crystal & functional & remark & E_form of the neutral defect, Sn-rich, Si reference: diamond-structure bulk [eV] & E_form of the neutral defect, O-rich, Si reference: diamond-structure bulk [eV] \\
\hline
substitutional Si on the Sn site in freestanding SnO monolayer & HSE & the same atoms are lower as another defect; a lower bound, as the guest's own compounds aren't counted; not checked against measurements & -0.96 & -3.31 \\